First-principles data

We ran DFT (r2SCAN) on InPd3 (#221) (-1.5% biaxial strain in the (111) plane) and found that its minimum optical phonon frequency ω_min at the Γ point (imaginary modes negative) is 119.6 cm^-1. We ran PET-OMat-S (machine-learned potential) on B5N4P (#82) (+2.4% uniaxial strain along [001]) and found that its mean atomic volume is 7.1 Å^3/atom. When IrSi2Y2 (#127) is calculated with DFT-PBEsol, the electronic density of states near the Fermi level (within about 0.2 eV) is 0.495 states/eV per atom. When AuCoP2Sr2 (#187) is calculated with HISS (remark: doubtful), the max. atomic spin moment m_s is 1.990 μ_B. When Ba2OPo (#129) is calculated with DFT-PBEsol, the minimum optical phonon frequency ω_min at the Γ point (imaginary modes negative) is 29.95 cm^-1, the average high-frequency dielectric constant is 6.116, the static refractive index n(0) averaged over directions is 2.473 and the optical anisotropy Δn (n_e − n_o) is -0.137. When CLaNi2P (#63) is calculated with optPBE-vdW, the electronic density of states near the Fermi level (within about 0.2 eV) is 0.850 states/eV per atom. When infinite-layer CaCuO2 is calculated with DFT-PBEsol, the minimum optical phonon frequency ω_min at the Γ point (imaginary modes negative) is 121.5 cm^-1. We ran DFT (LDA) on BrMg2N (#160) and found that its electron band mass is 0.18 m_e. We ran AM05 on MoNbPtTi (#216) and found that its computed energy gap is 0.00 eV. We ran DFT-PBEsol on BaGaInTe4 (#111) and found that its electron band mass is 0.20 m_e. We ran DFT (r2SCAN) on CdN6 (#5) (remark: without LO-TO splitting) and found that its highest phonon wavenumber at q = 0 (without LO–TO splitting) is 2187 cm^-1. When B2CPt2Y (#139) is calculated with DFT-PBEsol, the ρ(300 K) is 45.4 uOhm cm.